DFT results

Task: estimate the PBEsol result for C₄TaTiWZr [#8].
Answer: electronic density of states near the Fermi level (within about 0.4 eV) 0.343 states/eV per atom, modulus of rigidity (Hill average) 208.3 GPa, polycrystalline Young's modulus (Hill) 509.1 GPa, highest phonon frequency at q = 0 for the cell used in the calculation 714.1 cm-1, ΔH_mix relative to ZrTi₂WC₄ (C2/m) and ZrTa₂WC₄ (C2/m) -13.36 meV/atom and Poisson's ratio (Hill) 0.222

Q: What does GFN1-xTB (tight binding) give for a Ta-on-Nb substitution in Nb₃S₄ [#176] (site fraction 1/12)?
A: The electronic density of states near the Fermi level (within about 0.4 eV) is 0.891 states/eV per atom.

Task: estimate the AM05 result for Sc4SbTe3 [Pmm2].
Answer: electronic density of states near the Fermi level (within about 0.4 eV) 0.660 states/eV per atom

Q: What does PBEsol give for a Fe-on-Co substitution (site 2 of 4) in Co₈InZr₃ [#156] (site fraction 1/24)?
A: The electronic density of states near the Fermi level (within about 0.4 eV) is 1.276 states/eV per atom, the spin polarisation near the Fermi level is -21.99 %, the net spin magnetization integrated over the cell is 13.2 μB and the highest spin moment of any atom is 1.673 μB.

Q: What does TASK give for a Zr-on-Ti substitution (site 4 of 4) in Hf₃N₇Ti₄ [#107] (doped with 25% zirconium)?
A: The electronic density of states near the Fermi level (within about 0.4 eV) is 0.343 states/eV per atom.

Q: What does r²SCAN+rVV10 give for Cu6Zn5Al [Cmmm]?
A: The electronic density of states near the Fermi level (within about 0.4 eV) is 0.221 states/eV per atom.

Q: What does r²SCAN+rVV10 give for Na substituting for Nb (8-fold site) in Nb5Si3 [P63/mcm] (1 in 20)?
A: The electronic density of states near the Fermi level (within about 0.4 eV) is 0.641 states/eV per atom.

Q: What does PBEsol give for a neutral Ga vacancy (site 1 of 3) in Ga₈Mg₂Pd [#123] (33-atom supercell) (remark: doubtful: a reported test of magnetic order or of stability may not show what is said of it)?
A: The electronic density of states near the Fermi level (within about 0.4 eV) is 0.338 states/eV per atom.

Q: What does MGGAC give for neutral Ni on the Al site (14-fold site) in Al₈MgNi₄ [#12] (26-atom supercell)?
A: The electronic density of states near the Fermi level (within about 0.4 eV) is 0.361 states/eV per atom.

Task: estimate the PBEsol result for a Mg-on-Ag substitution in AgCCrY₂ [#123] (site fraction 1/6).
Answer: electronic density of states near the Fermi level (within about 0.4 eV) 0.585 states/eV per atom, spin polarisation near the Fermi level -18.63 %, net spin magnetization integrated over the cell 13.64 μB and highest spin moment of any atom 1.956 μB

Task: estimate the HISS result for Pt2Ni3 [Pm].
Answer: electronic density of states near the Fermi level (within about 0.4 eV) 0.251 states/eV per atom, spin polarisation near the Fermi level -15.45 % and highest spin moment of any atom 1.335 μB

Task: estimate the LDA result for Si substituting for Al (site 1 of 3) in AgAl5 [P-3m1] (1 in 20).
Answer: electronic density of states near the Fermi level (within about 0.4 eV) 0.388 states/eV per atom

Task: estimate the SCAN+rVV10 result for ZrPd6Sb [P4/mmm].
Answer: electronic density of states near the Fermi level (within about 0.4 eV) 0.418 states/eV per atom

Q: What does PBEsol give for TaZn₃ [#187]?
A: The electronic density of states near the Fermi level (within about 0.4 eV) is 0.514 states/eV per atom.

Q: What does HSE06 give for AlGe₂La₂ [#127]?
A: The electronic density of states near the Fermi level (within about 0.4 eV) is 0.401 states/eV per atom.

Q: What does SCAN give for a Fe-on-Al substitution (11-fold site) in δ-Al₃Ni₂ (site fraction 1/18)?
A: The electronic density of states near the Fermi level (within about 0.4 eV) is 0.326 states/eV per atom, the spin polarisation near the Fermi level is -5.51 %, the net spin magnetization integrated over the cell is 3.855 μB and the highest spin moment of any atom is 3.207 μB.

Q: What does r²SCAN+rVV10 give for A15 SnV₃ [#223]?
A: The electronic density of states near the Fermi level (within about 0.4 eV) is 1.251 states/eV per atom.

Task: estimate the PBEsol result for Cr₃Mo₄Ta₂V₂W₅ [#121].
Answer: electronic density of states near the Fermi level (within about 0.4 eV) 0.524 states/eV per atom and ΔH_mix relative to TaVW₄Mo₂ (P4̄m2) and TaVCr₄Mo₂ (P4̄m2) 40.85 meV/atom

Task: estimate the r2SCAN result for a neutral Ca vacancy in Ca₂NiZn₇ [#115] (30-atom supercell).
Answer: electronic density of states near the Fermi level (within about 0.4 eV) 0.448 states/eV per atom

Q: What does r2SCAN give for Sc₂SiTe [#166]?
A: The electronic density of states near the Fermi level (within about 0.4 eV) is 0.187 states/eV per atom.

Q: What does HSE06 give for Co₂La₅Te [#69]?
A: The electronic density of states near the Fermi level (within about 0.4 eV) is 0.747 states/eV per atom.

Q: What does HSE06 give for a Ti-on-Ca substitution in Au₂CaGa₄Y [#38] (site fraction 1/4)?
A: The electronic density of states near the Fermi level (within about 0.4 eV) is 0.271 states/eV per atom.

Task: estimate the HSE06 result for Co₅LaP₃ [#63].
Answer: electronic density of states near the Fermi level (within about 0.4 eV) 0.377 states/eV per atom

Task: estimate the HSE12s result for Al₅PtRh₄ [#123].
Answer: electronic density of states near the Fermi level (within about 0.4 eV) 0.225 states/eV per atom